First-principles data

ωB97M-V without VV10//ωB97X-D3(BJ) predicts that gaseous ScCl2(NMe2) (name: dichloro(dimethylamido)scandium) (remark: not checked against measurements) has a mean static electronic polarisability of 14.5 Å^3.